{"formula": "CrScS3", "sg": "R-3", "xc": "PBEsol+DMFT", "highest long-lived on-site d-electron moment in the paramagnetic (PM) phase [μ_B]": 3.088, "maximum instantaneous local moment of a d shell [μ_B]": 3.302}
{"formula": "AlGaRh2Fe2Ti2", "sg": "P-4m2", "case": "neutral V_{Ti} (site 2 of 2), 32-atom cell", "xc": "PBEsol+DMFT", "highest long-lived on-site d-electron moment in the paramagnetic (PM) phase [μ_B]": 0.970, "maximum instantaneous local moment of a d shell [μ_B]": 1.948}
{"formula": "CoPdSi", "sg": "P4/nmm", "case": "Al substituting for Si, 1 in 8", "xc": "PBEsol+DMFT", "highest long-lived on-site d-electron moment in the paramagnetic (PM) phase [μ_B]": 0.459, "maximum instantaneous local moment of a d shell [μ_B]": 1.421}
{"formula": "CuNi6Fe5(010) surface", "sg": "Cmmm", "case": "5.3 Å film", "xc": "PBEsol+DMFT", "highest long-lived on-site d-electron moment in the paramagnetic (PM) phase [μ_B]": 2.744, "maximum instantaneous local moment of a d shell [μ_B]": 2.869}
{"formula": "L21 AlFeCo2", "case": "Li_{Fe}, 1 in 8", "xc": "PBEsol+DMFT", "highest long-lived on-site d-electron moment in the paramagnetic (PM) phase [μ_B]": 2.548, "maximum instantaneous local moment of a d shell [μ_B]": 2.766}
{"formula": "τ-MnAl", "sg": "P4/mmm", "case": "Mg substituting for Mn, 1 in 16", "xc": "PBEsol+DMFT", "highest long-lived on-site d-electron moment in the paramagnetic (PM) phase [μ_B]": 2.767, "maximum instantaneous local moment of a d shell [μ_B]": 3.104}
{"formula": "CoNi3", "sg": "P63/mmc", "xc": "PBEsol+DMFT", "highest long-lived on-site d-electron moment in the paramagnetic (PM) phase [μ_B]": 1.266, "maximum instantaneous local moment of a d shell [μ_B]": 1.748, "quasiparticle mass enhancement": 2.567}
{"formula": "chalcopyrite InAgTe2", "case": "Mo_{Ag}, 1 in 8", "xc": "PBEsol+DMFT", "highest long-lived on-site d-electron moment in the paramagnetic (PM) phase [μ_B]": 1.185, "maximum instantaneous local moment of a d shell [μ_B]": 2.050}